First-principles data

We ran a collision-limit estimate on r2SCAN-D4//PBE0-D3(BJ) on the gas-phase reaction Bi(SiH3)3 → Bi(SiH3)2 + SiH3 (remark: not checked against measurements) and found that its log10 of an upper bound on the high-pressure rate constant in s⁻¹ (200 °C) is -4.4, its log10 of an upper bound on the high-pressure rate constant in s⁻¹ (300 °C) is -0.4 and its log10 of an upper bound on the high-pressure rate constant in s⁻¹ (400 °C) is 2.4. We ran rev-vdW-DF2//r2SCAN+rVV10 on the reaction [C4H11OSi]* + Hf(NMe2)4 → NMe2* + [C4H11OSi]Hf(NMe2)3* (Hf(NMe2)4 = tetrakis(dimethylamido)hafnium) at a full inhibitor layer of methoxytrimethylsilane (bound by SiMe3(OMe) → SiC4H11O* + ½ H2; 2.7 per nm²) on pristine W(110) (1.48 nm² cell) (remark: not checked against measurements) and found that its reaction energy (from the separated reactants to the adsorbed products) is 0.92 eV. We ran PBEsol ΔSCF on r2SCAN+rVV10 geometries on a Cl atom (bonded to 3 Ir of the surface; one of 2 alike) of reacted Cl2 (split into 2 × Cl (on Ir)) on bare Ir(111) surface (coverage 0.98 per nm²) (remark: not checked against measurements; other products may be lower) and found that its core-level Cl 2p3/2 binding-energy shift (relative to Cl bonded to Cl in gaseous Cl2, after adding the adsorbate-free surface's work function) is -3.34 eV. We ran r2SCAN + T-matrix on Hf substituting for Ga (HfGa) in alpha-Ga2O3 [No. 167] (charge +1) (remark: not checked against measurements; the defect's scattering is probably a little low; a weak resonance can come from the cell's size) and found that its resonant phonon-scattering frequency is 3.0 THz. We ran DFT (r2SCAN) on an H atom (of a hydroxyl; nearest O at 0.969 and 2.64 Å; its O has Zn at 2.03 Å (which has 4 O), Zn at 2.05 Å (4 O), In at 2.15 Å (5 O)) at an O vacancy holding two H (charge +2; as one H on metal and a hydroxyl; the missing O was bonded to 2 Ga and 1 Zn; nearest metals Ga at 1.8 Å, Zn at 2.0 Å, Ga at 2.7 Å, Zn at 3.1 Å and Zn at 3.6 Å) in amorphous InGaZnO4 of low density (5.24 g/cm³) (remark: such values missed their lab check, which had only other elements; a learned potential made the glass) and found that its quadrupole coupling C_Q of ²H is 0.292 MHz and its field-gradient asymmetry η is 0.04. We ran rev-vdW-DF2 on Ru_n (n = 5) on an α-cristobalite SiO2(101) slab carrying 4.9 surface Si-CH3 units per nm² (lowest form found, unreacted with the surface) (remark: the same calculation in r2SCAN+rVV10 missed its lab check) and found that its energy per atom relative to the bulk metal is 3.31 eV and its binding energy per atom against free atoms (positive if bound) is 3.85 eV. When the (-113) twin boundary in monoclinic HfO2 is calculated with hybrid DFT (HSE06) (remark: not checked against measurements; may depend on the cell's size), the grain boundary energy is 1.357 J/m². We ran ωB97X-D3(BJ) on gaseous Pb(OH)⁺ (singlet, cation of: hydroxolead) and found that its Hirshfeld charge on the Pb atom is 1.15 e and its Hirshfeld charge on the hydroxo ligand is -0.15 e.